Computed values

* Si in place of Hf at the 180° domain wall on (010) in polar orthorhombic (Pca21) Hf0.5Zr0.5O2, with the tetragonal pattern kept and the polar layers in register, cations ordered in planes that alternate along c, at +1% biaxial strain across the polar axis, charge 0, defect at (0, 0, 0) of the non-polar parent's cell, one defect per 53 Å² of wall, wall moving with oxygen staying in its cation tetrahedron: HSE06 on r²SCAN+rVV10 geometries (remark: not checked against measurements) domain-wall propagation barrier in the absence of the defect, at equal wall area 0.206 eV
* hydrogen substituted on the oxygen site at the 180° domain wall on (010) in ferroelectric Pca2_1 HfO2, with the tetragonal pattern kept and the polar layers in register, charge +1, defect at (0.25, 0.25, 0.25) of the non-polar parent's cell, 4-fold O site, one defect per 53 Å² of wall, wall moving with oxygen staying in its cation tetrahedron: PBEsol on r²SCAN+rVV10 geometries (remark: not checked against measurements) domain-wall propagation barrier in the absence of the defect, at equal wall area 0.234 eV
* silicon substituted on the hafnium site at the 180° domain wall on (010) in ferroelectric Pca2_1 HfO2, with the tetragonal pattern reversed and the polar layers in register, which is locally Pbca, at +1% biaxial strain across the polar axis, charge 0, defect at (0, 0, 0) of the non-polar parent's cell, one defect per 53 Å² of wall, wall moving with oxygen crossing the cation plane: LDA on r²SCAN+rVV10 geometries (remark: not checked against measurements) domain-wall propagation barrier in the absence of the defect, at equal wall area 0.855 eV
* nitrogen substituted on the oxygen site at the 180° domain wall on (100) in ferroelectric Pca2_1 HfO2, with the tetragonal pattern kept and the polar layers in register, charge -1, defect at (0.25, 0.25, 0.25) of the non-polar parent's cell, 4-fold O site, one defect per 51 Å² of wall, wall moving with oxygen staying in its cation tetrahedron: PBEsol on r²SCAN+rVV10 geometries (remark: not checked against measurements; depends on the cell's width) domain-wall propagation barrier in the absence of the defect, at equal wall area 0.321 eV
* Al on the Hf sublattice paired with a missing O atom at the 180° ferroelectric domain wall on (010) in polar orthorhombic (Pca2₁) Hf0.5Zr0.5O2, with the tetragonal pattern reversed and the polar layers in register, which is locally Pbca, cations ordered in planes that alternate along c, charge +1, defect at (0, 0, 0) and (-0.25, -0.25, 0.25) of the non-polar parent's cell, 3-fold O site, one defect per 53 Å² of wall, wall moving with oxygen crossing the cation plane: r²SCAN on r²SCAN+rVV10 geometries (remark: not checked against measurements) domain-wall propagation barrier in the absence of the defect, at equal wall area 0.774 eV
* Zr substituting for Al at the 180° domain wall on (10-10) in wurtzite AlN, the zigzag inversion boundary IDB*, charge +1, one defect per 185 Å² of wall, wall moving held flat: r²SCAN on r²SCAN+rVV10 geometries (remark: not checked against measurements) domain-wall propagation barrier in the absence of the defect, at equal wall area 6.017 eV
* nitrogen substituted on the oxygen site at the 180° domain wall on (010) in ferroelectric Pca2_1 ZrO2, with the tetragonal pattern reversed and the polar layers in register, which is locally Pbca, charge -1, defect at (0.25, 0.25, 0.25) of the non-polar parent's cell, 4-fold O site, one defect per 54 Å² of wall, wall moving with oxygen crossing the cation plane: LDA on r²SCAN+rVV10 geometries (remark: not checked against measurements) domain-wall propagation barrier in the absence of the defect, at equal wall area 0.690 eV
* Sr on the Hf sublattice paired with a missing O atom at the 180° ferroelectric domain wall on (010) in polar orthorhombic (Pca2₁) HfO2, with the tetragonal pattern kept and the polar layers in register, charge 0, defect at (0, 0, 0) and (0.25, -0.25, 0.25) of the non-polar parent's cell, 3-fold O site, one defect per 53 Å² of wall, wall moving with oxygen staying in its cation tetrahedron: LDA on r²SCAN+rVV10 geometries (remark: not checked against measurements) domain-wall propagation barrier in the absence of the defect, at equal wall area 0.191 eV
* aluminum substituted on the hafnium site at the 180° domain wall on (010) in ferroelectric Pca2_1 HfO2, with the tetragonal pattern reversed and the polar layers in register, which is locally Pbca, charge -1, defect at (0, 0, 0) of the non-polar parent's cell, one defect per 53 Å² of wall, wall moving with oxygen crossing the cation plane: r²SCAN+rVV10 (remark: not checked against measurements) domain-wall propagation barrier in the absence of the defect, at equal wall area 0.826 eV
* tungsten substituted on the hafnium site at the 180° domain wall on (010) in ferroelectric Pca2_1 HfO2, with the tetragonal pattern kept and the polar layers in register, charge +2, defect at (0, 0, 0) of the non-polar parent's cell, one defect per 53 Å² of wall, wall moving with oxygen staying in its cation tetrahedron: r²SCAN+rVV10 (remark: not checked against measurements) domain-wall propagation barrier in the absence of the defect, at equal wall area 0.264 eV
* lanthanum substituted on the hafnium site at the 180° domain wall on (010) in ferroelectric Pca2_1 Hf0.5Zr0.5O2, with the tetragonal pattern kept and the polar layers in register, cations ordered in planes that alternate along c, at -2% biaxial strain across the polar axis, charge -1, defect at (0, 0, 0) of the non-polar parent's cell, one defect per 53 Å² of wall, wall moving with oxygen staying in its cation tetrahedron: r²SCAN+rVV10 (remark: not checked against measurements) domain-wall propagation barrier in the absence of the defect, at equal wall area 0.116 eV
* a vacancy of N at the 180° domain wall on (21-30) in wurtzite AlN, an IDB* with a kink every 2½ cells, whose step moves those kinks, charge +3, one defect per 123 Å² of wall: HSE06 on r²SCAN+rVV10 geometries (remark: not checked against measurements) domain-wall propagation barrier in the absence of the defect, at equal wall area 1.497 eV
* La on the Hf sublattice paired with a missing O atom at the 180° ferroelectric domain wall on (010) in polar orthorhombic (Pca2₁) HfO2, with the tetragonal pattern kept and the polar layers in register, charge +1, defect at (0, 0, 0) and (0.25, -0.25, 0.25) of the non-polar parent's cell, 3-fold O site, one defect per 53 Å² of wall, wall moving with oxygen staying in its cation tetrahedron: r²SCAN on r²SCAN+rVV10 geometries (remark: not checked against measurements) domain-wall propagation barrier in the absence of the defect, at equal wall area 0.282 eV
* C substituting for N at the 180° domain wall on (11-20) in wurtzite AlN, the armchair inversion boundary, charge -1, one defect per 107 Å² of wall, wall moving held flat: LDA on r²SCAN+rVV10 geometries (remark: not checked against measurements) domain-wall propagation barrier in the absence of the defect, at equal wall area 1.946 eV
* Li substituting for Zn at the 180° domain wall on (10-10) in wurtzite ZnO, the zigzag inversion boundary IDB*, charge -1, one defect per 101 Å² of wall, wall moving held flat: LDA on r²SCAN+rVV10 geometries (remark: not checked against measurements) domain-wall propagation barrier in the absence of the defect, at equal wall area 1.590 eV
* B substituting for Al at the 180° domain wall on (10-10) in wurtzite AlN, the zigzag inversion boundary IDB*, at +4% biaxial strain across the polar axis, charge 0, one defect per 94 Å² of wall, wall moving held flat: LDA on r²SCAN+rVV10 geometries (remark: not checked against measurements) domain-wall propagation barrier in the absence of the defect, at equal wall area 1.817 eV
* Gd in place of Hf paired with a vacancy of O at the 180° domain wall on (010) in polar orthorhombic (Pca21) HfO2, with the tetragonal pattern reversed and the polar layers in register, which is locally Pbca, charge +1, defect at (0, 0, 0) and (0.25, -0.25, -0.25) of the non-polar parent's cell, 3-fold O site, one defect per 53 Å² of wall, wall moving with oxygen crossing the cation plane: PBEsol on r²SCAN+rVV10 geometries (remark: not checked against measurements) domain-wall propagation barrier in the absence of the defect, at equal wall area 0.806 eV
* substitutional Sc on the Ga site with a paired N vacancy at the 180° domain boundary on the (21-30) plane in wurtzite GaN, an IDB* with a kink every 2½ cells, whose step moves those kinks, charge +1, defect at (0.333, 0.667, 0) and (0.333, 0.667, -0.5) of the non-polar parent's cell, one defect per 87 Å² of wall: PBEsol on r²SCAN+rVV10 geometries (remark: not checked against measurements) domain-wall propagation barrier in the absence of the defect, at equal wall area 1.095 eV
* V_N at a (21-30) 180° domain wall in wurtzite GaN, an IDB* with a kink every 2½ cells, whose step moves those kinks, charge +1, one defect per 87 Å² of wall: LDA on r²SCAN+rVV10 geometries (remark: not checked against measurements) domain-wall propagation barrier in the absence of the defect, at equal wall area 1.146 eV
* a proton bound to O at the 180° domain wall on (11-20) in R3c LiNbO3, the Y wall, charge +1, defect at (0.875, 0.25, 0.625) of the non-polar parent's rhombohedral cell, one defect per 82 Å² of wall: LDA on r²SCAN+rVV10 geometries (remark: not checked against measurements) domain-wall propagation barrier in the absence of the defect, at equal wall area 0.141 eV
* Nb-for-Ti substitution at the (100) 180° domain wall of tetragonal PbTiO3, with a and b clamped to SrTiO3, charge +1, defect at (0.5, 0.5, 0.5) of the non-polar parent's cell, one defect per 65 Å² of wall, wall moving held flat: r²SCAN+rVV10 (remark: not checked against measurements) domain-wall propagation barrier in the absence of the defect, at equal wall area 0.317 eV
* B in place of Hf at the 180° domain wall on (010) in polar orthorhombic (Pca21) Hf0.5Zr0.5O2, with the tetragonal pattern reversed and the polar layers in register, which is locally Pbca, cations ordered in planes that alternate along c, charge -1, defect at (0, 0, 0) of the non-polar parent's cell, one defect per 53 Å² of wall, wall moving with oxygen crossing the cation plane: r²SCAN on r²SCAN+rVV10 geometries (remark: not checked against measurements) domain-wall propagation barrier in the absence of the defect, at equal wall area 0.774 eV